{"formula": "near-interfacial H_i defect in an a-HfO2/a-Al2O3 stack", "case": "1.0 Å deep in the amorphous Al2O3 measured from interface #1, number of bonds: 1 to O for charge +1 e, 1 to Al and 1 to Hf for charge -1 e", "xc": "DFT (r2SCAN)", "remark": "one site in one model; the same calculation in HSE06 missed its lab check", "thermodynamic charge-state transition energy (+1/-1) measured from the valence band top of amorphous HfO2 [eV]": 2.89}
{"formula": "O vacancy with 2 added H atoms near the amorphous HfO2/amorphous SiO2 interface", "case": "at a depth of 2.7 Å in amorphous HfO2 from interface 1", "xc": "DFT (r2SCAN)", "remark": "one site in one model; the glass itself may hold the carrier; the same calculation in HSE06 missed its lab check", "thermodynamic charge-state transition energy (0/-2) measured from the valence band top of amorphous HfO2 [eV]": 4.07}